{"formula": "NbMoS4", "sg": "Cm", "case": "2D form, thickness of 2 layers", "xc": "DFT (LDA)", "work function [eV]": 6.29}
{"formula": "Co4Ni3 (100)", "sg": "Immm", "case": "3.6 Å thick film", "xc": "r2SCAN+rVV10", "remark": "doubtful: it includes the strain energy of another functional's geometry", "surface energy [J/m²]": 2.86}
{"formula": "Sc3In5", "sg": "Cmmm", "case": "neutral Vac_In defect (site 2 of 3), 32-atom supercell, In-rich conditions", "xc": "DFT-PBEsol", "formation energy [eV]": 1.66}
{"formula": "Pt3Ag5", "sg": "R-3m", "xc": "DFT (LDA)", "density of states within about 0.4 eV of the Fermi level [states/eV per atom]": 0.442}
{"formula": "BaSr2MoN4", "sg": "Pmn21", "case": "O_N defect (site 1 of 3), 1 out of 16", "xc": "MS2", "net spin moment of the cell [μB]": 1, "largest spin moment on one atom [μB]": 0.402}
{"formula": "Y3Ag3Si2Ge (10-10)", "sg": "P-62m", "case": "6.0 Å thick film", "xc": "DFT-r2SCAN", "surface energy [J/m²]": 1.57}
{"formula": "Co5InAl4", "sg": "P4/mmm", "case": "(101) surface, 11.1 Å film", "xc": "DFT-r2SCAN", "density of states within about 0.2 eV of the Fermi level [states/eV per atom]": 0.358, "spin polarisation near the Fermi level [%]": 11.12, "largest spin moment on one atom [μB]": 1.935}
{"formula": "Cu2HgSnTe4", "sg": "I-42m", "case": "Si substituting for Te, 1 in 16", "xc": "DFT-r2SCAN", "substitution energy [eV]": 1.71}
{"formula": "ordered K0.8Na0.2At (11-20)", "sg": "R-3m", "case": "7.5 Å thick film", "xc": "DFT-r2SCAN", "ionization energy [eV]": 5.21}
{"formula": "Y2Ru3CoSi4", "sg": "P-4m2", "case": "Ir substituting for Co, 1 in 4", "xc": "vdW-DF2", "remark": "doubtful: it includes the strain energy of another functional's geometry", "substitution energy [eV]": -1.02}
{"formula": "ScAsS (100)", "sg": "P4/nmm", "case": "10.9 Å thick film", "xc": "DFT (LDA)", "calculated smallest direct gap [eV]": 0.595}
{"formula": "TlCuF3 (100)", "sg": "I4/mcm", "case": "8.9 Å thick film", "xc": "r2SCAN+rVV10+SOC", "density of states within about 0.2 eV of the Fermi level [states/eV per atom]": 0.256}
{"formula": "Nb2Mo3", "sg": "R-3m", "xc": "r2SCAN+rVV10", "density of states within about 0.2 eV of the Fermi level [states/eV per atom]": 0.531}
{"formula": "Y3ZrO", "sg": "R-3m", "case": "Ti_Zr defect, 1 out of 7", "xc": "r2SCAN+D3(BJ)-ATM", "remark": "doubtful: it includes the strain energy of another functional's geometry", "substitution energy [eV]": -0.45}
{"formula": "Rb2CdFCl3", "sg": "Immm", "xc": "DFT-r2SCAN", "lattice constant a [Å]": 4.448, "lattice constant b [Å]": 5.212, "lattice constant c [Å]": 16.67}
{"formula": "Pd2In", "sg": "C2/m", "case": "neutral Pd vacancy (next to 6 In and 6 Pd), 36-atom cell, Pd-rich", "xc": "DFT-HSE06", "remark": "doubtful: it includes the strain energy of another functional's geometry", "formation energy [eV]": 1.66}